Relaxed structures from a DFT study of cyclo[C(CH2)CCHCHCH] adsorbed on Al-terminated D023-ZrAl3(110)

They can include metastable forms and reference structures, such as a clean host or a free molecule. Learned potentials proposed many of the starting structures, and made any amorphous part.

A slab (Al66C6H5Zr18), relaxed in rev-vdW-DF2 with the first 48 atoms held:
95
Lattice="12.1265 0 0 -0.2084 12.1247 0 0 0 25" pbc="T T F"
Al 6.063 0 6
Al 0.993 1.01 6
Al 8.05 2.021 6
Al 2.979 3.031 6
Al 10.036 4.042 6
Al 4.966 5.052 6
Al -0.104 6.062 6
Al 6.952 7.073 6
Al 1.882 8.083 6
Al 8.938 9.094 6
Al 3.869 10.104 6
Al 10.925 11.114 6
Al 3.529 0.505 7.417
Zr 10.662 1.439 7.417
Zr 5.437 2.602 7.417
Al 0.444 3.537 7.417
Al 7.502 4.546 7.417
Zr 2.508 5.481 7.417
Zr 9.41 6.644 7.417
Al 4.416 7.579 7.417
Al 11.474 8.588 7.417
Zr 6.481 9.523 7.417
Zr 1.256 10.685 7.417
Al 8.389 11.62 7.417
Al 6.063 0 8.834
Al 0.993 1.01 8.834
Al 8.05 2.021 8.834
Al 2.979 3.031 8.834
Al 10.036 4.042 8.834
Al 4.966 5.052 8.834
Al -0.104 6.062 8.834
Al 6.952 7.073 8.834
Al 1.882 8.083 8.834
Al 8.938 9.094 8.834
Al 3.869 10.104 8.834
Al 10.925 11.114 8.834
Zr 3.451 0.581 10.25
Al 10.584 1.516 10.25
Al 5.515 2.525 10.25
Zr 0.522 3.46 10.25
Zr 7.423 4.623 10.25
Al 2.43 5.558 10.25
Al 9.488 6.567 10.25
Zr 4.495 7.502 10.25
Zr 11.396 8.665 10.25
Al 6.403 9.599 10.25
Al 1.334 10.608 10.25
Zr 8.467 11.543 10.25
Al 8.042 2.035 11.565
Al 10.059 4.062 11.634
Al 1.873 8.084 11.58
Al 3.871 10.102 11.582
Al 5.85 12.114 11.585
Al 1.006 1.041 11.711
Al 2.95 3.024 11.719
Al 4.97 5.064 11.72
Al 12.002 6.061 11.668
Al 6.953 7.046 11.721
Al 8.97 9.081 11.75
Al 10.928 11.114 11.674
Zr 10.629 1.441 13.014
Zr 5.409 2.571 13.037
Zr 1.279 10.707 13.029
Zr 2.484 5.504 13.055
Zr 9.429 6.599 13.097
Zr 6.495 9.484 13.087
Al 0.408 3.556 13.348
Al 11.434 8.672 13.255
Al 3.439 0.585 13.444
Al 7.391 4.584 13.4
Al 4.462 7.512 13.383
Al 8.482 11.509 13.439
Al 7.977 1.921 14.2
Al 1.928 8.142 14.234
Al 3.884 10.111 14.235
Al 5.839 12.093 14.233
Al 9.825 3.879 14.333
Al 0.009 6.243 14.415
Al 10.971 11.155 14.442
Al 0.96 1.08 14.526
Al 2.908 3.046 14.535
Al 4.94 5.041 14.528
Al 6.875 7.031 14.531
Al 8.976 9.117 14.671
C 10.614 5.967 15.65
C 10.306 4.611 16.19
C 9.699 6.856 16.314
H 11.118 3.899 16.396
C 9.739 8.341 16.378
H 10.776 8.697 16.481
C 9.212 4.747 17.108
C 8.826 6.074 17.144
H 9.161 8.703 17.243
H 8.786 3.937 17.7
H 8.038 6.494 17.771

A slab (Al66C6H5Zr18), relaxed in rev-vdW-DF2 with the first 48 atoms held:
95
Lattice="12.1265 0 0 -0.2084 12.1247 0 0 0 25" pbc="T T F"
Al 6.063 0 6
Al 0.993 1.01 6
Al 8.05 2.021 6
Al 2.979 3.031 6
Al 10.036 4.042 6
Al 4.966 5.052 6
Al -0.104 6.062 6
Al 6.952 7.073 6
Al 1.882 8.083 6
Al 8.938 9.094 6
Al 3.869 10.104 6
Al 10.925 11.114 6
Al 3.529 0.505 7.417
Zr 10.662 1.439 7.417
Zr 5.437 2.602 7.417
Al 0.444 3.537 7.417
Al 7.502 4.546 7.417
Zr 2.508 5.481 7.417
Zr 9.41 6.644 7.417
Al 4.416 7.579 7.417
Al 11.474 8.588 7.417
Zr 6.481 9.523 7.417
Zr 1.256 10.685 7.417
Al 8.389 11.62 7.417
Al 6.063 0 8.834
Al 0.993 1.01 8.834
Al 8.05 2.021 8.834
Al 2.979 3.031 8.834
Al 10.036 4.042 8.834
Al 4.966 5.052 8.834
Al -0.104 6.062 8.834
Al 6.952 7.073 8.834
Al 1.882 8.083 8.834
Al 8.938 9.094 8.834
Al 3.869 10.104 8.834
Al 10.925 11.114 8.834
Zr 3.451 0.581 10.25
Al 10.584 1.516 10.25
Al 5.515 2.525 10.25
Zr 0.522 3.46 10.25
Zr 7.423 4.623 10.25
Al 2.43 5.558 10.25
Al 9.488 6.567 10.25
Zr 4.495 7.502 10.25
Zr 11.396 8.665 10.25
Al 6.403 9.599 10.25
Al 1.334 10.608 10.25
Zr 8.467 11.543 10.25
Al 8.061 2.025 11.555
Al 10.045 4.04 11.582
Al -0.096 6.06 11.585
Al 1.885 8.078 11.583
Al 3.865 10.116 11.57
Al 6.059 0.015 11.674
Al 1.019 1.024 11.732
Al 4.975 5.073 11.713
Al 6.941 7.074 11.717
Al 8.936 9.114 11.723
Al 10.909 11.103 11.714
Al 2.973 3.004 11.754
Zr 5.49 2.636 12.993
Zr 9.435 6.633 13.036
Zr 1.25 10.661 13.024
Zr 10.679 1.434 13.059
Zr 2.514 5.467 13.068
Zr 6.442 9.547 13.065
Al 3.482 0.576 13.324
Al 7.473 4.632 13.397
Al 4.478 7.516 13.414
Al 11.408 8.63 13.405
Al 0.589 3.401 13.462
Al 8.377 11.593 13.461
Al 8.086 2.053 14.181
Al 10.078 4.034 14.229
Al -0.092 6.037 14.236
Al 1.874 8.069 14.226
Al 3.824 10.087 14.229
Al 5.941 0.077 14.53
Al 5.037 5.084 14.517
Al 6.959 7.085 14.523
Al 8.927 9.107 14.523
Al 10.879 11.059 14.508
Al 0.957 0.838 14.712
Al 3.161 3.119 14.735
C 2.877 1.75 16.115
C 5.269 0.705 16.401
H 5.717 1.706 16.489
C 3.801 0.755 16.577
C 1.545 1.342 16.627
H 0.783 2.084 16.896
H 5.731 0.046 17.154
C 2.861 11.898 17.314
C 1.73 0.129 17.377
H 3.311 11.024 17.79
H 0.739 11.721 17.918

A slab (Al66C6H5Zr18), relaxed in rev-vdW-DF2 with the first 48 atoms held:
95
Lattice="12.1265 0 0 -0.2084 12.1247 0 0 0 25" pbc="T T F"
Al 6.063 0 6
Al 0.993 1.01 6
Al 8.05 2.021 6
Al 2.979 3.031 6
Al 10.036 4.042 6
Al 4.966 5.052 6
Al -0.104 6.062 6
Al 6.952 7.073 6
Al 1.882 8.083 6
Al 8.938 9.094 6
Al 3.869 10.104 6
Al 10.925 11.114 6
Al 3.529 0.505 7.417
Zr 10.662 1.439 7.417
Zr 5.437 2.602 7.417
Al 0.444 3.537 7.417
Al 7.502 4.546 7.417
Zr 2.508 5.481 7.417
Zr 9.41 6.644 7.417
Al 4.416 7.579 7.417
Al 11.474 8.588 7.417
Zr 6.481 9.523 7.417
Zr 1.256 10.685 7.417
Al 8.389 11.62 7.417
Al 6.063 0 8.834
Al 0.993 1.01 8.834
Al 8.05 2.021 8.834
Al 2.979 3.031 8.834
Al 10.036 4.042 8.834
Al 4.966 5.052 8.834
Al -0.104 6.062 8.834
Al 6.952 7.073 8.834
Al 1.882 8.083 8.834
Al 8.938 9.094 8.834
Al 3.869 10.104 8.834
Al 10.925 11.114 8.834
Zr 3.451 0.581 10.25
Al 10.584 1.516 10.25
Al 5.515 2.525 10.25
Zr 0.522 3.46 10.25
Zr 7.423 4.623 10.25
Al 2.43 5.558 10.25
Al 9.488 6.567 10.25
Zr 4.495 7.502 10.25
Zr 11.396 8.665 10.25
Al 6.403 9.599 10.25
Al 1.334 10.608 10.25
Zr 8.467 11.543 10.25
Al 6.065 0.013 11.583
Al 8.039 2.028 11.584
Al 10.055 4.039 11.551
Al 1.891 8.081 11.558
Al 3.872 10.104 11.579
Al 0.988 1.018 11.706
Al 4.957 5.065 11.715
Al -0.073 6.048 11.665
Al 6.96 7.075 11.7
Al 8.965 9.106 11.716
Al 10.913 11.094 11.714
Al 2.95 3.024 11.758
Zr 10.622 1.432 13.026
Zr 5.436 2.607 13.032
Zr 9.452 6.625 13.036
Zr 6.489 9.565 13.029
Zr 1.271 10.676 13.037
Zr 2.546 5.458 13.142
Al 0.437 3.488 13.254
Al 3.463 0.564 13.431
Al 7.458 4.609 13.377
Al 4.526 7.547 13.381
Al 11.462 8.6 13.439
Al 8.454 11.556 13.417
Al 6.063 0.03 14.235
Al 8.021 2.019 14.233
Al 9.994 4.018 14.191
Al 1.945 8.112 14.198
Al 3.885 10.116 14.232
Al 0.941 1.008 14.513
Al 12.012 6.028 14.456
Al 7.024 7.13 14.476
Al 8.977 9.097 14.528
Al 10.917 11.095 14.529
Al 2.802 2.938 14.643
Al 5.121 5.18 14.561
C 2.937 4.556 15.779
C 0.543 5.495 16.305
C 4.278 4.858 16.393
C 2.022 5.47 16.395
H 0.128 4.486 16.469
H 4.933 4.026 16.693
H 0.115 6.167 17.066
C 4.087 5.954 17.299
C 2.76 6.339 17.262
H 2.312 7.145 17.846
H 4.861 6.379 17.937

A slab (Al66C6H5Zr18), relaxed in rev-vdW-DF2 with the first 48 atoms held:
95
Lattice="12.1265 0 0 -0.2084 12.1247 0 0 0 25" pbc="T T F"
Al 6.063 0 6
Al 0.993 1.01 6
Al 8.05 2.021 6
Al 2.979 3.031 6
Al 10.036 4.042 6
Al 4.966 5.052 6
Al -0.104 6.062 6
Al 6.952 7.073 6
Al 1.882 8.083 6
Al 8.938 9.094 6
Al 3.869 10.104 6
Al 10.925 11.114 6
Al 3.529 0.505 7.417
Zr 10.662 1.439 7.417
Zr 5.437 2.602 7.417
Al 0.444 3.537 7.417
Al 7.502 4.546 7.417
Zr 2.508 5.481 7.417
Zr 9.41 6.644 7.417
Al 4.416 7.579 7.417
Al 11.474 8.588 7.417
Zr 6.481 9.523 7.417
Zr 1.256 10.685 7.417
Al 8.389 11.62 7.417
Al 6.063 0 8.834
Al 0.993 1.01 8.834
Al 8.05 2.021 8.834
Al 2.979 3.031 8.834
Al 10.036 4.042 8.834
Al 4.966 5.052 8.834
Al -0.104 6.062 8.834
Al 6.952 7.073 8.834
Al 1.882 8.083 8.834
Al 8.938 9.094 8.834
Al 3.869 10.104 8.834
Al 10.925 11.114 8.834
Zr 3.451 0.581 10.25
Al 10.584 1.516 10.25
Al 5.515 2.525 10.25
Zr 0.522 3.46 10.25
Zr 7.423 4.623 10.25
Al 2.43 5.558 10.25
Al 9.488 6.567 10.25
Zr 4.495 7.502 10.25
Zr 11.396 8.665 10.25
Al 6.403 9.599 10.25
Al 1.334 10.608 10.25
Zr 8.467 11.543 10.25
Al 8.033 2.009 11.537
Al 6.083 0.017 11.642
Al 10.024 4.052 11.576
Al -0.098 6.064 11.585
Al 1.881 8.076 11.583
Al 3.874 10.114 11.585
Al 0.988 1.006 11.68
Al 2.985 3.01 11.731
Al 6.951 7.074 11.709
Al 8.942 9.12 11.723
Al 10.897 11.097 11.717
Al 4.999 5.058 11.771
Zr 10.622 1.457 13.031
Zr 9.441 6.669 13.038
Zr 1.244 10.659 13.039
Zr 5.466 2.613 13.142
Zr 2.509 5.478 13.054
Zr 6.452 9.529 13.065
Al 7.476 4.675 13.237
Al 0.435 3.514 13.281
Al 3.413 0.592 13.417
Al 11.399 8.669 13.425
Al 8.367 11.611 13.394
Al 4.484 7.499 13.451
Al 8.111 2.132 14.132
Al 10.033 4.091 14.232
Al -0.088 6.079 14.242
Al 1.875 8.062 14.233
Al 3.815 10.067 14.232
Al 0.918 0.981 14.445
Al 5.72 12.026 14.379
Al 6.964 7.056 14.537
Al 8.93 9.134 14.546
Al 10.871 11.118 14.538
Al 2.719 3.1 14.649
Al 5.055 5.024 14.697
C 6.546 2.348 15.627
C 5.357 3.214 15.627
H 7.471 2.854 15.994
C 6.199 1.098 16.358
C 4.381 2.524 16.45
C 3.022 3.008 16.669
H 6.949 0.439 16.804
C 4.894 1.267 16.852
H 2.95 4.04 17.034
H 2.388 2.334 17.255
H 4.331 0.523 17.419

A slab (Al66C6H5Zr18), relaxed in rev-vdW-DF2 with the first 48 atoms held:
95
Lattice="12.1265 0 0 -0.2084 12.1247 0 0 0 25" pbc="T T F"
Al 6.063 0 6
Al 0.993 1.01 6
Al 8.05 2.021 6
Al 2.979 3.031 6
Al 10.036 4.042 6
Al 4.966 5.052 6
Al -0.104 6.062 6
Al 6.952 7.073 6
Al 1.882 8.083 6
Al 8.938 9.094 6
Al 3.869 10.104 6
Al 10.925 11.114 6
Al 3.529 0.505 7.417
Zr 10.662 1.439 7.417
Zr 5.437 2.602 7.417
Al 0.444 3.537 7.417
Al 7.502 4.546 7.417
Zr 2.508 5.481 7.417
Zr 9.41 6.644 7.417
Al 4.416 7.579 7.417
Al 11.474 8.588 7.417
Zr 6.481 9.523 7.417
Zr 1.256 10.685 7.417
Al 8.389 11.62 7.417
Al 6.063 0 8.834
Al 0.993 1.01 8.834
Al 8.05 2.021 8.834
Al 2.979 3.031 8.834
Al 10.036 4.042 8.834
Al 4.966 5.052 8.834
Al -0.104 6.062 8.834
Al 6.952 7.073 8.834
Al 1.882 8.083 8.834
Al 8.938 9.094 8.834
Al 3.869 10.104 8.834
Al 10.925 11.114 8.834
Zr 3.451 0.581 10.25
Al 10.584 1.516 10.25
Al 5.515 2.525 10.25
Zr 0.522 3.46 10.25
Zr 7.423 4.623 10.25
Al 2.43 5.558 10.25
Al 9.488 6.567 10.25
Zr 4.495 7.502 10.25
Zr 11.396 8.665 10.25
Al 6.403 9.599 10.25
Al 1.334 10.608 10.25
Zr 8.467 11.543 10.25
Al 8.05 2.018 11.582
Al 10.039 4.052 11.583
Al 12.016 6.07 11.588
Al 1.899 8.077 11.552
Al 3.892 10.088 11.635
Al 5.864 12.121 11.576
Al 1.021 1.025 11.725
Al 2.966 3.007 11.722
Al 4.96 5.05 11.694
Al 8.934 9.123 11.733
Al 10.94 11.119 11.681
Al 6.918 7.064 11.764
Zr 10.661 1.473 13.034
Zr 2.474 5.471 13.031
Zr 5.452 2.596 13.052
Zr 9.393 6.664 13.067
Zr 6.475 9.512 13.101
Zr 1.308 10.662 13.051
Al 4.399 7.516 13.178
Al 0.504 3.472 13.417
Al 11.417 8.664 13.371
Al 8.498 11.535 13.364
Al 3.509 0.539 13.466
Al 7.422 4.62 13.455
Al 6.126 0.015 14.245
Al 8.059 2.024 14.233
Al 10.027 4.068 14.236
Al 11.991 6.062 14.238
Al 1.825 8.06 14.191
Al 3.898 10.081 14.384
Al 11.001 11.169 14.441
Al 1.022 1.02 14.538
Al 2.969 3.022 14.54
Al 4.943 5.098 14.497
Al 9.091 9.086 14.649
Al 6.895 7.092 14.679
C 6.237 8.752 15.637
C 4.836 9.044 16.043
H 4.093 8.239 16.096
C 7.039 9.648 16.413
C 8.523 9.611 16.506
H 8.931 10.565 16.873
C 4.871 10.094 17.018
H 8.845 8.821 17.207
C 6.191 10.504 17.178
H 4.001 10.498 17.538
H 6.544 11.302 17.832
